Calculated properties

With r²SCAN+rVV10, we obtain for Li4SiS4 (Pnma) a net spin moment of 0.0 Bohr magnetons per atom. Calculations on BaPtSi3 (I4mm) with DFT (r2SCAN) yield a net spin moment of 0.0 Bohr magnetons per atom. Calculations on Ni2Ti4P5 (No. 166) with DFT (r2SCAN) (remark: the magnetic order is undecided) yield a net spin moment of 0.1 Bohr magnetons per atom. Calculations on CoReP (No. 62) with DFT (r2SCAN) yield a net spin moment of 0.3 Bohr magnetons per atom. Calculations on Cu2ICl (No. 122) with r²SCAN+rVV10 yield a net spin moment of 0.0 Bohr magnetons per atom. With DFT (r2SCAN), we obtain for GdPdP (P63/mmc) a net spin moment of 2.4 Bohr magnetons per atom. Calculations on Ru4CaLiP4 (No. 65) with DFT (r2SCAN) yield a net spin moment of 0.0 Bohr magnetons per atom. Calculations on Pt2GeSb (No. 59) with DFT (r2SCAN) yield a net spin moment of 0.0 Bohr magnetons per atom. With DFT (r2SCAN), we obtain for Al6AcBa (No. 38) a net spin moment of 0.0 Bohr magnetons per atom. Calculations on L12 TiIr3 (Pm-3m) with DFT-PBE yield a net spin moment of 0.0 Bohr magnetons per atom. Calculations on In3RhBa (No. 221) with DFT (r2SCAN) yield a net spin moment of 0.0 Bohr magnetons per atom. With r²SCAN+rVV10, we obtain for GaZnTlS4 (No. 82) a net spin moment of 0.0 Bohr magnetons per atom. With DFT (r2SCAN), we obtain for ThPbI6 (No. 163) a net spin moment of 0.0 Bohr magnetons per atom. Calculations on PtCaBa (No. 129) with r²SCAN+rVV10 yield a net spin moment of 0.0 Bohr magnetons per atom. Calculations on BPSe2S2 (No. 5) with r²SCAN+rVV10 yield a net spin moment of 0.0 Bohr magnetons per atom. Calculations on MgI (No. 164) with rev-vdW-DF2 yield a net spin moment of 0.0 Bohr magnetons per atom. With r²SCAN+D4, we obtain for ZrHfTe2O8 (No. 4) a net spin moment of 0.0 Bohr magnetons per atom. Calculations on BiPbMg3BaF (No. 129) with DFT (r2SCAN) yield a net spin moment of 0.0 Bohr magnetons per atom. With DFT (r2SCAN), we obtain for Ga2CuRh (No. 67) a net spin moment of 0.0 Bohr magnetons per atom. Calculations on TaTc (Pm-3m) with DFT-PBE yield a net spin moment of 0.0 Bohr magnetons per atom. Calculations on W3TaB4 (No. 38) with DFT (r2SCAN) yield a net spin moment of 0.0 Bohr magnetons per atom. With DFT-PBE, we obtain for beta-ZrSi a net spin moment of 0.0 Bohr magnetons per atom. Calculations on TiNb (Pm-3m) with DFT (r2SCAN) yield a net spin moment of 0.0 Bohr magnetons per atom. Calculations on PrNiAs2 (Cmme) with DFT (r2SCAN) (remark: 4f moments left out) yield a net spin moment of 0.0 Bohr magnetons per atom.